| compound | system | method | remark | result |
|---|---|---|---|---|
| anatase TiO₂ co-doped with 2 Y and 1 W on Ti sites per 16 formula units | energetically preferred among sampled configurations, mechanically free, P1 structure | r2SCAN+rVV10 | not checked against measurements | average distance from Ti to its bonded neighbors 1.938 Å; effective co-ordination number of titanium 5.6; average distance from W to its bonded neighbors 1.890 Å; effective co-ordination number of tungsten 5.6; average distance from Y to its bonded neighbors 2.206 Å; effective co-ordination number of yttrium 5.8 |
| TiO₂ in the anatase structure with 1 Ti vacancy accompanying 4 Ti-site V per 12 formula units | energetically preferred among sampled configurations, mechanically free, P1 structure | r2SCAN+rVV10 | not checked against measurements | average distance from Ti to its bonded neighbors 1.941 Å; d_min of Ti bonds 1.859 Å; effective co-ordination number of titanium 5.9; maximum titanium offset with respect to its site in the ideal structure 0.11 Å; average distance from V to its bonded neighbors 1.762 Å; d_min of V bonds 1.622 Å |
| rutile TiO₂ with 1 Ti replaced by Nd and 1 interstitial hydrogen in a supercell of 16 formula units | energetically preferred among sampled configurations, mechanically free, P1 structure | r2SCAN+rVV10 | not checked against measurements; the rutile cell is partly reconstructed; the rutile cell can't hold a distortion that may lower it | average distance from Ti to its bonded neighbors 1.950 Å; d_min of Ti bonds 1.821 Å; effective co-ordination number of titanium 5.7; maximum titanium offset with respect to its site in the ideal structure 0.22 Å; average distance from Nd to its bonded neighbors 2.290 Å; d_min of Nd bonds 2.220 Å |
| anatase-type TiO₂ with 4 substitutional P and 1 vacancy, all on the Ti sublattice, per 12-formula-unit cell | energetically preferred among sampled configurations, mechanically free, P1 structure | r2SCAN+rVV10 | not checked against measurements; the anatase cell is partly reconstructed | average distance from Ti to its bonded neighbors 1.916 Å; effective co-ordination number of titanium 5.2; average distance from P to its bonded neighbors 1.534 Å; effective co-ordination number of phosphorus 4 |
| TiO₂:Mg,Sb (α-PbO₂ type, 1 Mg_Ti + 2 Sb_Ti per 16 f.u.) | energetically preferred among sampled configurations, mechanically free, C2 structure | r2SCAN+rVV10 | not checked against measurements; the α-PbO2-type cell's phonons weren't tested | average distance from Ti to its bonded neighbors 1.942 Å; effective co-ordination number of titanium 5.5; average distance from Mg to its bonded neighbors 2.054 Å; effective co-ordination number of magnesium 5.9; average distance from Sb to its bonded neighbors 1.977 Å; effective co-ordination number of antimony 6 |